| Compound | Symmetry | Theory | DOS near E_F (about ±0.4 eV) [states/eV per atom] |
|---|---|---|---|
| orthorhombic Ag10 Ba1 La1 | Pmmm, No. 47 | PBE | 0.465 |